First-principles data

Q: What does PET-MAD (a learned potential) give for O adsorbed on monolayer V on Os/Ru(0001)?
A: The O adsorption energy at 1/4 ML is -6.84 eV, the O adsorption energy from 1/4 to 1/2 ML is -6.17 eV, the O adsorption energy from 1/2 to 1 ML is -5.24 eV and the upright O vibration at 1/4 ML is 530 cm⁻¹.

Q: What does BEEF-vdW (Quantum ESPRESSO) give for an oxygen adlayer on a Pt(111) slab strained by +3%?
A: The O adsorption energy at 1/4 ML is -1.33 eV, the O adsorption energy from 1/4 to 1/2 ML is -0.884 eV, the O adsorption energy from 1/2 to 1 ML is -0.0194 eV and the change in work function at 1/4 ML is 0.22 eV.

Task: estimate the PET-MAD (a learned potential) result for O adsorbed on an Al/W/Al(111) sandwich structure strained by +10.5%.
Answer: O adsorption energy at 1/4 ML -5.22 eV, O adsorption energy from 1/4 to 1/2 ML -5.47 eV, O adsorption energy from 1/2 to 1 ML -5.89 eV and upright O vibration at 1/4 ML 277 cm⁻¹

Task: estimate the HSE06 (our DFT code, free layers: 2, layers: 4) result for an oxygen adlayer on a Rh(111) slab strained by +1.5%.
Answer: O adsorption energy at 1/4 ML -2.06 eV, O adsorption energy from 1/4 to 1/2 ML -1.72 eV, O adsorption energy from 1/2 to 1 ML -1.23 eV and change in work function at 1/4 ML 0.92 eV